First-principles data

According to r²SCAN, AlIr<sub>2</sub>Zr (P4/mmm, #123) has a DOS at E<sub>F</sub> of 0.39 per eV per atom.
At the r²SCAN level, Al<sub>8</sub>Fe<sub>4</sub>Sc (I4/mmm, #139) shows a mean net atomic charge of Sc from Bader analysis of 1.51 e, a mean net atomic charge of Fe from Bader analysis of -2.32 e and a mean net atomic charge of Al from Bader analysis of 0.97 e.
According to r²SCAN, calcium hafnate (CaHfO<sub>3</sub>) (R-3, #148) has a mean net atomic charge of Ca from Bader analysis of 1.60 e, a mean net atomic charge of Hf from Bader analysis of 2.66 e and a mean net atomic charge of O from Bader analysis of -1.42 e.
According to r²SCAN, CrFeRu<sub>2</sub> (P4/mmm, #123) has a net spin moment of 0.2 μB per atom.
According to r²SCAN, AuGaZr (F-43m, #216) has a valence-band separation E<sub>v1</sub> − E<sub>v2</sub> of 0.00 eV.
According to r²SCAN, HfZn22 (Fd-3m) has a minimum Zn–Zn interatomic distance of 2.46 angstrom and a NN Hf–Zn separation of 2.97 angstrom.
At the r²SCAN level, Co<sub>4</sub>Ti<sub>5</sub>Zr (P4/mmm, #123) shows a mean imaginary part of the interband dielectric function from 800 to 2500 nm of 33.
At the r²SCAN+rVV10 level, Cs<sub>3</sub>Hg<sub>2</sub>PaSe<sub>6</sub> (C2/m, #12) shows a heat of formation of -1.1 eV per atom.
According to r²SCAN, strontium hexafluorotitanate (SrTiF<sub>6</sub>) (R-3, #148) has a heat of formation of -3.9 eV per atom.
At the r²SCAN shifted to the HSE06 gap level, K<sub>2</sub>NaV<sub>5</sub>O<sub>14</sub>·5H<sub>2</sub>O (P-1, #2) shows a refractive index at 589 nm in a direction 17° from the a axis of 1.98, a refractive index (589 nm, 50° from c) of 2.00 and a n(589 nm) at 38° from the b axis of 2.02.
At the r²SCAN level, Ag<sub>6</sub>F<sub>12</sub>Nb (R-3, #148) shows a stiffness matrix element C<sub>15</sub> of -0.1 GPa.
According to r²SCAN+rVV10 shifted to the HSE06 gap, In<sub>2</sub>S<sub>2</sub>Se (I4<sub>1</sub>md, #109) has an ordinary refractive index at 589 nm of 2.37 and a refractive index along the c axis at 589 nm of 2.41.
At the r²SCAN level, In<sub>2</sub>Rh<sub>3</sub>Sc<sub>2</sub> (R-3m, #166) shows a real relative permittivity (n² − k²) at 633 nm of 1.7 and an ε<sub>2</sub> at 633 nm of 15.
At the r²SCAN level, Au<sub>4</sub>GaSb (P-1, #2) shows a G of 12.5 GPa, an elastic modulus (E) of 35.8 GPa, a Poisson ratio of 0.43, a volumetric mass density of 13.7 g/cm^3, an incompressibility K of 78.6 GPa and an elastic anisotropy index Aᵁ of 6.6.
According to r²SCAN+U, TlNpO3 (P4/mbm) has a cell volume per atom of 16 Å³ per atom.
According to r²SCAN, La2TiPd3Sn4 (P-4m2) has a theoretical electronic band gap of 0.0 eV.
According to r²SCAN, AlAu<sub>3</sub>Ga<sub>2</sub> (Pmmn, #59) has a mean net atomic charge of Au from Bader analysis of -1.04 e, a mean net atomic charge of Ga from Bader analysis of 0.63 e and a mean net atomic charge of Al from Bader analysis of 1.87 e.
At the r²SCAN level, EuLaO<sub>7</sub>Zr<sub>2</sub> (Imma, #74) shows a N<sub>v</sub> at 300 K of 1.4e+20 cm^-3, a spacing between the uppermost valence band and the next one of like spin of 0.06 eV and a depth of the opposite-spin valence-band top below the VBM of 0.37 eV.
At the r²SCAN level, B<sub>2</sub>CaLaNi<sub>8</sub> (P6/mmm, #191) shows a σ<sub>abs</sub>/V for a small spherical nanoparticle in water at λ = 400–700 nm of 17 μm²/μm³ and a σ<sub>abs</sub>/V for a small spherical nanoparticle in water at λ = 700–1350 nm of 4.5 μm²/μm³.
According to r²SCAN, Hg<sub>11</sub>K<sub>3</sub> (Immm, #71) has a mean net atomic charge of K from Bader analysis of 0.79 e and a mean net atomic charge of Hg from Bader analysis of -0.22 e.
At the HSE level, BiCmCl<sub>6</sub> (C2, #5) shows a theoretical minimum direct energy gap of 5.05 eV and a theoretical band-gap energy (incl. SOC) of 4.20 eV.
At the r²SCAN level, Pd4Cu3In (P4/mmm) shows a mean imaginary part of the interband dielectric function from 800 to 2500 nm of 28.
At the r²SCAN level, PScTeY (R3m, #160) shows an electric field gradient V<sub>zz</sub> at Y of -1.46 ×10²¹ V/m², a η of the EFG at Y of 0.00, an electric field gradient V<sub>zz</sub> at Sc of 0.23 ×10²¹ V/m², a η of the EFG at Sc of 0.00, an abs(C<sub>Q</sub>) for Sc of 1.24 MHz and a highest zero-field quadrupole resonance frequency of the Sc nuclei of 0.266 MHz.
According to r²SCAN, FeN<sub>4</sub>Pu<sub>2</sub>Sr (Cmcm, #63) has a theoretical electronic band gap of 0.0 eV.
At the r²SCAN + spin-orbit coupling level, Cs2Li4BiAs (Pmm2) shows an energy separation of the spin-split valence bands of 0.00 meV, a k-linear spin-splitting coefficient of the valence band of 0.08 eV Å, a spin-orbit-induced spin splitting in the conduction band of 8 meV and a linear spin-splitting coefficient of the conduction band of 0.27 eV Å.
At the r²SCAN+rVV10 level, vacancy-ordered layered perovskite cesium bismuth bromide shows an energy above the convex hull of 0.0 meV per atom, a cohesive energy (E<sub>coh</sub>) of 2.91 eV per atom, a volumetric mass density of 4.82 g/cm^3 and a formation energy E<sub>f</sub> calculated with spin–orbit coupling (SOC) of -1.372 eV per atom. In experiments on Cs3Bi2Br9 (P-3m1), the density is 4.65 g/cm³.
According to r²SCAN, BNbW (Cmcm, #63) has a density of states at the Fermi energy including spin-orbit interaction of 0.27 per eV per atom and a cohesive energy with SOC of 7.26 eV per atom.
According to r²SCAN, infinite-layer CuO<sub>2</sub>Sr has a bulk-to-shear modulus ratio of 1.68, a longitudinal sound velocity of 6.23 km s⁻¹, a transverse elastic wave velocity v<sub>t</sub> of 3.59 km s⁻¹, an average speed of sound of 3.98 km s⁻¹, a Debye temperature of 502 K and a lower limit of lattice thermal conductivity of 1.3 W/m-K.
At the HSE level, KRhAs2O7 (P-1) shows a theoretical electronic band gap of 3.4 eV.
At the r²SCAN shifted to the HSE06 gap level, WO3 (P21/c) shows a long-wavelength limit of the optical refractive index n<sub>∞</sub> of 2.29, an electronic contribution to the dielectric constant of 5.22, an index of refraction at 589 nm of 2.39, an optical anisotropy Δn in the long-wavelength limit of 0.148, a double refraction for 589 nm light of 0.188 and a reciprocal dispersive power of 16. As measured, WO3 (amorphous) has a refractive index of 2.5 (film, at 500 nm, effective index, CVD at 200 C on Si(111), as-deposited, possibly off-stoichiometric, ellipsometry). As measured, WO3 (phase not stated) has an electronic permittivity of 5 (298 K, evaporated film).
According to r²SCAN+rVV10, Tl3Ce2YSe6 (C2/m) has a spacing between the uppermost valence band and the next one of like spin of 0.00 eV and a depth of the opposite-spin valence-band top below the VBM of 0.54 eV.
At the r²SCAN level, GeRhRuV (I-4m2, #119) shows an abs(C<sub>Q</sub>) for Ru of 33.7 MHz, a highest zero-field quadrupole resonance frequency of the Ru nuclei of 8.96 MHz, an electric field gradient V<sub>zz</sub> at Rh of 3.08 ×10²¹ V/m², a η of the EFG at Rh of 0.54, an electric field gradient V<sub>zz</sub> at Ge of 1.16 ×10²¹ V/m² and a η of the EFG at Ge of 0.00.